r2SCAN with spin–orbit coupling gives PbAc2Br8 in C2/m a valence spin splitting of 0.00 meV, a valence spin splitting coefficient α of 0.00 eV Å, a conduction spin splitting of 0.00 meV and a conduction spin splitting coefficient α of 0.00 eV Å.
r2SCAN with spin–orbit coupling predicts that K2Pd(OH)6 in R-3 has a valence spin splitting of 0.00 meV, a valence spin splitting coefficient α of 0.00 eV Å, a conduction spin splitting of 0.00 meV and a conduction spin splitting coefficient α of 0.00 eV Å.
r2SCAN with spin–orbit coupling predicts that CsSbPoO6 in Imma has a valence spin splitting of 0.00 meV, a valence spin splitting coefficient α of 0.00 eV Å, a conduction spin splitting of 0.00 meV and a conduction spin splitting coefficient α of 0.00 eV Å.
r2SCAN with spin–orbit coupling predicts that CsNaGe2 in P2_1/c has a valence spin splitting of 0.00 meV, a valence spin splitting coefficient α of 0.00 eV Å, a conduction spin splitting of 0.00 meV and a conduction spin splitting coefficient α of 0.00 eV Å.
r2SCAN with spin–orbit coupling gives BaLa2MgO5 in Immm a valence spin splitting of 0.00 meV, a valence spin splitting coefficient α of 0.00 eV Å, a conduction spin splitting of 0.00 meV and a conduction spin splitting coefficient α of 0.00 eV Å.
r2SCAN with spin–orbit coupling predicts that LiScPdSn in F-43m has a valence spin splitting of 2 meV, a conduction spin splitting of 0.00 meV and a conduction spin splitting coefficient α of 0.12 eV Å.
r2SCAN with spin–orbit coupling gives RbTlBeCl4 in P2_1/m a valence spin splitting of 0.00 meV, a valence spin splitting coefficient α of 0.00 eV Å, a conduction spin splitting of 0.00 meV and a conduction spin splitting coefficient α of 0.00 eV Å.
r2SCAN with spin–orbit coupling gives C10H7N3O5Zn in Cc a valence spin splitting of 3 meV and a conduction spin splitting of 0.00 meV.